Simulation summary

With r2SCAN meta-GGA, we obtain for a dilute Se solute in Y5Ru2 in C2/c (remark: it replaces Ru; with a chemical potential of -0.91 eV for the replaced atom) a heat of solution ΔH_sol from the pure element of -3.47 eV.
Calculations on the (10-11) surface of BaBi2O6 in P-31m (ending in O over O and Bi) with r2SCAN meta-GGA yield a surface energy of 0.71 J/m2.
With r2SCAN meta-GGA, we obtain for the (110) surface of Ag3PS4 (silver thiophosphate) in Pmn21, #31 (outermost layer Ag, subsurface AgS2, from the bulk band edges) a conduction band minimum below the vacuum level of 3.95 eV.
Calculations on the Ga(Cd) defect in CdGaSbS in R3m, #160 with r²SCAN+rVV10 with HSE06 band edges (remark: further charges may be stable) yield a (1+/1−) thermodynamic transition level above the valence band edge of 0.87 eV and a (1+/1−) thermodynamic transition level below the conduction band edge of 0.04 eV.
Calculations on the Ba4CaMg (100) surface in P4/mmm, #123 (outermost layer half a layer of Ba2Mg, subsurface Ba2Ca) with r2SCAN meta-GGA yield an electron work function of 2.59 eV.
With r2SCAN meta-GGA, we obtain for the L12 Cu3Zn (100) surface (outermost layer 2 Cu, subsurface CuZn) an electron work function of 4.46 eV.
Calculations on the Al(Sn) defect in ordered chalcopyrite zinc tin phosphide (optimal growth conditions for forming the defect) with r²SCAN with HSE06 band edges yield an energy of defect formation with the Fermi level at the gap centre of -0.02 eV.
With HSE06 hybrid DFT, we obtain for the (010) surface of Ni(VO)2(PO4)2 in P21/c (ending in half a plane of O over V, from the bulk band edges) a VBM depth below vacuum of 7.23 eV.
With r2SCAN meta-GGA, we obtain for GeMoO4 in I41md, #109 a computed insulating-spin bandgap of 2.70 eV.
Calculations on a random alloy of MoNbC in P-31m with r2SCAN meta-GGA yield a cell volume per atom of 13.2 Å³ per atom.
Calculations on the O(Cl) defect in PrErH2Cl4 in P-6m2, #187 (Wyckoff 2i, x = 2/3, y = 1/3, z = 0.14) with r²SCAN+rVV10 with HSE06 band edges (remark: 4f levels left out) yield a (1+/0) thermodynamic transition level above the valence band edge of 2.78 eV, a (1+/0) thermodynamic transition level below the conduction band edge of 2.22 eV, a (0/1−) thermodynamic transition level above the valence band edge of 2.85 eV and a (0/1−) thermodynamic transition level below the conduction band edge of 2.15 eV.
Calculations on the (F(O) + Si(Hf)) complex in ordered Hf0.5Zr0.5O2 in Pc, #7 (compositionally ordered alloy) with HSE06 hybrid DFT (remark: some electrons of F_O–Si_Hf(-2) may be the host's own; some electrons of F_O–Si_Hf(-3) may be the host's own) yield a (2−/3−) thermodynamic transition level above the valence band edge of 5.37 eV and a (2−/3−) thermodynamic transition level below the conduction band edge of 0.21 eV.
Calculations on a hole trapped by its own lattice distortion in AsS2 in P21, #4 with r²SCAN+rVV10 (remark: no self-trapped carrier was found) yield a self-trapping energy EST of 0.00 eV.
With r2SCAN meta-GGA, we obtain for the BaNbVO6 (10-10) surface in P3, #143 (outermost layer half a layer of BaO2, subsurface Nb, from the bulk band edges) a conduction band minimum below the vacuum level of 3.67 eV.
With RPA+ on r²SCAN's orbitals, we obtain for the V(F)^{0} defect in fluorite-type strontium fluoride (q = 0, unpaired electrons: 1) (remark: not checked against measurements) an E_f relative to half a free F2 molecule of 6.96 eV.
Calculations on the BaAgSeF (101) surface in P4/nmm, #129 (outermost layer Ba, subsurface AgF) with r2SCAN meta-GGA yield an offset of occupied surface levels above the VB edge of 0.20 eV and an isotropic surface stress f (tensile positive) of -0.1 N/m.
With r²SCAN with HSE06 band edges, we obtain for the V(Pd) defect in PdSO4 (palladium sulfate) in C2/c, #15 (remark: further charges may be stable) a (1−/2−) thermodynamic transition level above the valence band edge of 2.13 eV and a (1−/2−) thermodynamic transition level below the conduction band edge of 1.02 eV.
Calculations on N on O's site in Sr2PO3N in Pnma (site 8d at 0.23 0.53 0.33) with r²SCAN with HSE06 band edges yield an emission FWHM at 300 K for electron capture in charge state 0 of 0.73 eV.
With r2SCAN meta-GGA, we obtain for the (111) surface of V6GaSi in Pm-3 (ending in half a plane of Si over 3 V) a surface energy of 2.48 J/m2.
With HSE06 hybrid DFT, we obtain for the Zn(In) defect in AgMg2InSe4 in Cm, #8 (remark: further charges may be stable) a (0/1−) thermodynamic transition level above the valence band edge of 0.41 eV and a (0/1−) thermodynamic transition level below the conduction band edge of 0.75 eV.
With r2SCAN meta-GGA, we obtain for the V(Ba)^{0} defect in Ba2Zn2F9 in Pnma, #62 (Wyckoff 4c, x = 0.04, y = 0.25, z = 0.22, barium-rich) a formation energy of 13.66 eV.
With r²SCAN+rVV10 with HSE06 band edges, we obtain for the F(S) defect in 2H-tungsten disulfide in P63/mmc, #194 (optimal growth conditions for forming the defect) a defect formation energy at the valence band maximum (q = +1) of 1.16 eV, a defect formation energy at the valence band maximum (q = 0) of 1.78 eV and a defect formation energy at the valence band maximum (q = -1) of 3.21 eV.
With r²SCAN+rVV10, we obtain for the AgTe2Se4 (010) surface in P-1, #2 (outermost layer half a layer of Te, subsurface Se) an electron work function of 5.06 eV.
With r²SCAN+rVV10 with HSE06 band edges, we obtain for the N(Te) defect in Ag2SnTe2Se in Cmc21, #36 (optimal growth conditions for forming the defect) an energy of defect formation with the Fermi level at the gap centre of 3.63 eV.
Calculations on Cl on O's site in Mg2(BO3)F in Pnma (site 4c at 0.03 0.25 0.86) with r²SCAN with HSE06 band edges yield a zero-phonon line for hole capture in charge state -1 of 4.53 eV, a relaxation energy for hole capture in charge state -1 of 2.24 eV, an average phonon energy for hole capture in charge state -1 of 99 meV, a lower-bound estimate of the Huang–Rhys parameter S for hole trapping in charge state -1 of 22.7, a classical activation barrier to radiationless hole capture at a centre of charge -1 of 0.58 eV and an emission peak energy for radiative hole capture in charge state -1 of 2.28 eV.
Calculations on the LiSbS2 (13-44) surface in R-3, #148 (outermost layer 0.333333 Li (out of LiSbS2), subsurface Li0.666667SbS2 (out of LiSbS2) and LiSbS2, from the bulk band edges) with HSE06 hybrid DFT yield a VBM depth below vacuum of 5.54 eV.
Calculations on the Al(Ti) defect in ordered Hf0.75Ti0.25O2 in P-1, #2 with r²SCAN with HSE06 band edges yield a ZPL (e⁻ capture at q = 0) of 3.54 eV, a lattice relaxation energy for electron capture by the 0 charge state of 1.13 eV, an avg. phonon energy (e⁻ capture at q = 0) of 52 meV, a Huang–Rhys factor S (lower bound, electron capture, q = 0) of 21.7, a classical energy barrier to non-radiative electron capture by the defect in charge state 0 of 1.28 eV and an emission peak energy for radiative electron capture in charge state 0 of 2.41 eV.
Calculations on the Sr(Au) defect in BaLaAuSeS2 in Cmcm, #63 (optimal growth conditions for forming the defect) with r²SCAN+rVV10 with HSE06 band edges yield a defect formation energy at the valence band maximum (q = +1) of 2.29 eV and a defect formation energy at the valence band maximum (q = -1) of 6.22 eV.
Calculations on the ordered MoSe0.5S1.5 (0001) surface in P-6m2, #187 (outermost layer S, subsurface Mo, S and Se, from the bulk band edges) with HSE06 hybrid DFT yield a conduction band minimum below the vacuum level of 4.42 eV.
With r²SCAN+U, we obtain for the Ta2VO6 (110) surface in P42/mnm, #136 (outermost layer 2 O, subsurface O, from the bulk band edges) a VBM depth below vacuum of 5.28 eV.
With DD-RSH-CAM, we obtain for the Ba(i) defect in Ba2MgAs2 in Cmc21, #36 (remark: further charges may be stable) a (2+/1+) thermodynamic transition level above the valence band edge of 1.39 eV and a (2+/1+) thermodynamic transition level below the conduction band edge of 0.21 eV.
Calculations on Ga on Sn's site in spinel Sn3N4 in Fd-3m (site 8a at 0.12 0.12 0.12, in equilibrium with the phases into which the crystal would decompose) with r²SCAN with HSE06 band edges yield an energy of defect formation with the Fermi level at the gap centre of 2.03 eV.